First-principles data

According to RPBE//rev-vdW-DF2, Al(CH₃)₃ adsorbed on the Cl-precovered Al-terminated θ-CuAl₂(001) surface (8.2 Cl atoms/nm²) (supercell area of 1.46 nm²) (remark: the same calculation in rev-vdW-DF2 missed its lab check on clean surfaces; the surface itself rearranges; it binds differently on the clean surface) has an adsorption energy relative to that on the clean surface (positive = destabilized) of 0.74 eV.
According to r2SCAN+rVV10//rev-vdW-DF2, atomic O adsorbed on Ir(111) precovered with 7.4 O per nm² (1.61 nm² cell) (remark: the same calculation in rev-vdW-DF2 missed its lab check on clean surfaces; the clean surface's cell may differ in width) has an adsorption energy relative to that on the clean surface (positive = destabilized) of 0.70 eV.
At the optB88-vdW//rev-vdW-DF2 level, O2 adsorbed on Ru(10-15) precovered with 8.9 O per nm² (1.35 nm² cell) (remark: the same calculation in rev-vdW-DF2 missed its lab check on clean surfaces; the layer rearranges into a higher form than its reference, and a lower one may exist; an adsorbed state may be short-lived; it may split as it lands; the search may have missed a lower arrangement of the layer) shows an adsorption energy relative to that on the clean surface (positive = destabilized) of 1.14 eV.
At the r2SCAN+rVV10//rev-vdW-DF2 level, SiHCl2 adsorbed on Ni/Si-terminated NiSi(111) precovered with 1.9 (Cp) per nm² (1.54 nm² cell) (remark: the same calculation in rev-vdW-DF2 missed its lab check on clean surfaces; the clean surface's cell may differ in width) shows an adsorption energy relative to that on the clean surface (positive = destabilized) of -0.17 eV.
According to RPBE//rev-vdW-DF2, HCO adsorbed on Rh(111) precovered with 4.0 C per nm² (1.01 nm² cell) (remark: the same calculation in rev-vdW-DF2 missed its lab check on clean surfaces; an adsorbed state may be short-lived) has an adsorption energy relative to that on the clean surface (positive = destabilized) of 0.23 eV.
According to r2SCAN+rVV10//rev-vdW-DF2, atomic O adsorbed on Mo(110) precovered with 1.7 (Cp) per nm² (1.75 nm² cell) (remark: the same calculation in rev-vdW-DF2 missed its lab check on clean surfaces; the clean surface's cell may differ in width) has an adsorption energy relative to that on the clean surface (positive = destabilized) of -0.03 eV.
At the r2SCAN+rVV10//rev-vdW-DF2 level, Al(N(CH3)2)3 adsorbed on Al/Rh-terminated RhAl(110) precovered with 12.4 F per nm² (1.77 nm² cell) (remark: the same calculation in rev-vdW-DF2 missed its lab check on clean surfaces; the surface itself rearranges; the layer rearranges into a higher form than its reference, and a lower one may exist; an adsorbed state may be short-lived; the layer has a lower arrangement that the search missed; may include a further rebuilding of the surface; it binds differently on the clean surface) shows an adsorption energy relative to that on the clean surface (positive = destabilized) of -0.05 eV.
According to RPBE//rev-vdW-DF2, SiH2I2 adsorbed on Si-terminated CoSi2(111) precovered with 4.0 (Cp) per nm² (supercell area of 1.49 nm²) (remark: the same calculation in rev-vdW-DF2 missed its lab check on clean surfaces; the clean surface's cell may differ in width) has an adsorption energy relative to that on the clean surface (positive = destabilized) of 0.06 eV.